Computed values

MACE-MPA-0 (machine-learned potential) gives strontium tin oxide in Imma, #74 (+2.4% uniaxial strain along [010]) an energy relative to the unstrained cell of 4.549 meV/atom and a uniaxial stress, positive in tension of 4.293 GPa. PBEsol predicts that F6Mg2Sn in P-62m, #189 (-1% uniaxial strain along [0001]) has an energy relative to the unstrained cell of 0.515 meV/atom and a uniaxial stress, positive in tension of -0.831 GPa. MACE-MPA-0 (machine-learned potential) gives Al6CoCu3 in P3m1, #156 (-1% uniaxial strain along [1-100]) an energy relative to the unstrained cell of 0.775 meV/atom and a uniaxial stress, positive in tension of -1.742 GPa. PBEsol predicts that CsCl-type InRh in Pm-3m, #221 (-1.5% biaxial strain in the (001) plane) (remark: doubtful) has an energy relative to the unstrained cell of -5.017 meV/atom. PBEsol gives InO3Sb in Pnma, #62 (+3.6% shear strain between [010] and [001]) an energy relative to the unstrained cell of 4.020 meV/atom and a shear stress of 2.675 GPa. PET-OMat-S+D3(BJ) (machine-learned potential) gives tungsten(IV) selenide in P-6m2, #187 (+3% biaxial strain in the (0001) plane) an energy relative to the unstrained cell of 23.49 meV/atom and a mean in-plane stress, positive in tension of 5.887 GPa. PET-MAD-S 1.6 (machine-learned potential) predicts that LaOS in Cmce, #64 (+3.6% shear strain between [100] and [001]) has an energy relative to the unstrained cell of 2.148 meV/atom and a shear stress of 0.963 GPa. optB88-vdW predicts that barium titanium selenide in P3m1, #156 (+3% shear strain between [0001] and [11-20]) has an energy relative to the unstrained cell of 2.187 meV/atom and a shear stress of 0.846 GPa.